unsupported (001) nanosheet of 6 cation layers taken from the Pbcn polymorph of TiO2 (isostructural with α-PbO2), indexed on a 4.5 × 5.5 × 4.9 Å cell, 2×1 cell, with 3 H2O taken up on each face per 50 Å² cell by one-shot HSE06 on r2SCAN+rVV10 orbitals and geometries (remark: not checked against measurements; these methods wrongly put other TiO2 phases below rutile) => energy relative to the bulk rutile (P42/mnm) phase and free H2O at 0 K 15.4 meV per cation, energy of the crystal that it was cut from relative to the bulk rutile (P42/mnm) phase -8.7 meV per cation